Crystal	Case	Functional	Remark	Peak cross-section of the O K-edge absorption (1st of 2 peaks) [Mb]	Peak cross-section of the O K-edge absorption (2nd of 2 peaks) [Mb]
InGaZnO₄ with an amorphous structure	O atom (neighbours Ga at 1.93 Å (which has 5 O), In at 2.05 Å (5 O), In at 2.10 Å (6 O), Zn at 2.34 Å (5 O)), pristine structure from quench run 1, 1 eV line broadening, absolute energy scale set by the measured peak of ZnO	r²SCAN with half a core hole	not checked against measurements; a learned potential made the glass	0.97	0.95